Simulation summary

Mg<sub>3</sub>Ni<sub>2</sub>Zn intermetallic in Fd-3m by r2SCAN => elastic constant C<sub>11</sub> 145 GPa, elastic constant C<sub>12</sub> 50.1 GPa, elastic constant C<sub>44</sub> 36.8 GPa
Y<sub>4</sub>GeP<sub>3</sub> in Pm-3m by r2SCAN => mean Bader charge on yttrium atoms 1.80 e, mean Bader charge on germanium atoms -1.68 e, mean Bader charge on phosphorus atoms -1.84 e
barium scandium chloride (Ba<sub>2</sub>ScCl<sub>7</sub>) in P2<sub>1</sub>/c by r2SCAN + spin-orbit coupling => SOC-corrected r2SCAN band gap 4.01 eV
GeO<sub>2</sub>N in Pm by r2SCAN+rVV10 => heat of formation -1.3 eV atom⁻¹